Computed values

formula & symmetry & functional & computed min. direct gap [eV] & computed band gap including spin-orbit coupling [eV] \\
\hline
Ba$_2$PuPoO$_6$ & #2 & r2SCAN+U & 1.63 & 1.07 \\